[r²SCAN] rutile germanium oxide, vacancy-mediated O self-diffusion, q = +2 (remark: not checked against measurements): migration barrier for the third-shortest hop (2.87 Å) = 2.87 eV
[r²SCAN] β-gallia, diffusion of interstitial As, q = +3: migration energy barrier along the [0 1 0] direction = 0.72 eV, (1 0 0) in-plane migration barrier (upper bound) = 1.78 eV, activation barrier for 3D migration (upper bound) = 1.90 eV
[HSE] GaN (P63mc), F migration by the interstitial mechanism, wurtzite, charge -1: migration energy barrier along the [0 0 1] direction = 2.04 eV
[r²SCAN] 3C-carborundum, diffusion of interstitial Pt, q = +2 (remark: this method missed its lab check): 3D migration barrier = 2.33 eV
[HSE] zinc-blende gallium monophosphide, diffusion of interstitial Co, q = +1, unpaired electrons: 2: 3D migration barrier = 0.67 eV
[CCSD(T) embedded in RPA+] zinc-blende gallium(III) antimonide, diffusion of interstitial Br, q = +1 (remark: The final single points moved r2SCAN's barrier by -0.14 eV, so it depends on the k-points, or on which electronic state a run finds; not checked against measurements): 3D migration barrier = 1.16 eV
[HSE] SnO (P4/nmm), Mo migration by the interstitial mechanism, tetragonal, charge +2, unpaired electrons: 2 (remark: The search reached its limit of time before it had tried every likely hop, so a lower path is likelier than usual): migration barrier in the (0 0 1) plane = 1.55 eV
[r²SCAN] zinc-blende cadmium(II) telluride, diffusion of interstitial H, q = +1: 3D migration barrier = 0.55 eV